Calculated properties

We ran PET-OMAD-S (machine-learned potential) on ordered In0.5Ga0.5P0.5As0.5 (P3m1) (biaxially strained by +1.2% in the (0001) plane) (remark: without LO-TO splitting) and found that its maximum zone-center phonon frequency (no LO-TO splitting) is 307 1/cm.
Experiment gives ZnS (P63mc) a band gap of 3.85 eV (4H). When 4H-zinc sulfide is calculated with PBE, the theoretical band gap Eg is 2.0 eV.
We ran PBEsol on Mn2Fe2CoNi3 (P4mm) (+3% biaxial strain in the (001) plane) and found that its strain perpendicular to the (001) plane is -2.703 %.
When ordered In0.2Al0.8P0.6As0.4 (R3m) (biaxially strained by +1.6% in the (0001) plane) is calculated with PBE, the strain perpendicular to the (0001) plane is -0.791 %.
When PtRb2C2 (P-3m1) is calculated with PBE (remark: doubtful), the static relative permittivity is 14.
When TiTaAl4 (Amm2) is calculated with PET-MAD-S 1.6 (machine-learned potential), the softest optical mode frequency at q = 0 (negative if unstable) is 167.2 1/cm.
We ran r2SCAN on ordered In0.25Sc0.25Al0.5N (P3m1) (biaxially strained by +1% in the (10-10) plane) and found that its effective mass of electrons is 0.30 m_e.
We ran PBEsol on ordered Hf0.5Zr0.5O2 (Pc) ((001) plane strained biaxially by +1%, remaining dimensions unchanged) and found that its mean distance to the closest neighbouring atom is 2.070 Å, its minimum distance from O to its nearest neighbors is 2.043 Å and its d_max from O to its first coordination shell is 2.265 Å.
When C15 ScAl2 (Fd-3m) (+4.5% biaxial strain in the (001) plane) is calculated with WC, the N(E) within ~0.2 eV of EF is 0.635 states/eV per atom, the strain energy is 44.58 meV atom⁻¹ and the average in-plane stress (tensile positive) is 8.028 GPa.
We ran PBE on In2Y3N5 (R-3m) and found that its static relative permittivity is 45.
When Pt2GeSi (Pmn21) (at 20 GPa) is calculated with PBE, the N(E) within ~0.2 eV of EF is 0.222 states/eV per atom.
When Sn2LaKO6 (Amm2) (biaxially strained by +1% in the (010) plane) is calculated with PET-OMat-S (machine-learned potential), the atomic volume is 14 Å3/atom.
We ran PBEsol on a sheet of Sn3S4Se2 (on the lattice of Mo3S4Se2) (remark: doubtful) and found that its vacuum work function is 5.1 eV.
When ordered Ba0.5Ca0.5Hf0.5Ti0.5O3 (I-4) (pressurized to 10 GPa) is calculated with GLLB-SC, the harmonic average of the effective mass of holes over crystal directions is 1.720 m_e.
We ran rev-vdW-DF2 on Pb3C2Ge (P3m1) and found that its atomic volume is 23 Å3/atom.
We ran HSE06 on Ti2ZrBa3O9 (P4/mmm) ([100], [001] shear strain component = +3%) and found that its theoretical direct band gap is 3.303 eV.